Simulation summary

## β-Si3N4 (space group P63/m), C replacing N neighboring Si on the N site, charge +1, spin 1/2, on the N site with 3 Si at a mean 1.73 Å and the N site with 3 Si at a mean 1.73 Å, about C1 symmetry, nucleus: Si with 3 N at 1.69 to 1.70 Å and 1 Si at 2.32 Å, 2.32 Å from the atom with the most spin
r²SCAN on HSE06 geometries results
remark: this charge is never the stable one
net unpaired spin inside the atomic Voronoi polyhedron: 0.167 electrons

## m-HfO2, La replacing Hf neighboring Nb replacing Hf, charge -1, spin 1/2, about C1 symmetry, nucleus: Hf with 7 O at 2.06 to 2.26 Å, 3.42 Å from the atom with the most spin
PBEsol on HSE06 geometries results
net unpaired spin inside the atomic Voronoi polyhedron: 0.011 electrons